Calculated properties

Task: estimate the r2SCAN with HSE06 band edges result for interstitial Zr in Hf7ZrO16 (space group P-1) (remark: further charges may be stable).
Answer: spectral width of the emission at T = 300 K (h⁺ capture, initial q = +3) 0.62 eV

Q: What does HSE06 give for a Ta antisite on the Li site (Ta_Li) in Ta3LiO8 (space group C2/c)?
A: The spectral width of the emission at T = 300 K (h⁺ capture, initial q = +3) is 0.71 eV.

Q: What does r2SCAN with HSE06 band edges give for Cl on S's site in RhSnS (space group P21/c) (remark: further charges may be stable)?
A: The photoluminescence linewidth at 300 K for recombination of a conduction-band electron with the defect in charge state +1 is 0.19 eV.

Q: What does r2SCAN+rVV10 with HSE06 band edges give for a Sb-on-W substitution (Sb_W) in WO8P2 (space group C2/m)?
A: The spectral width of the emission at T = 300 K (h⁺ capture, initial q = -1) is 0.72 eV.